{"compound": "fluorite-type PbF2", "system": "(001) in-plane biaxial strain of -2.4%", "method": "vdW-DF", "remark": "doubtful", "hole conductivity effective mass (directional harmonic mean) [m_0]": 4.667}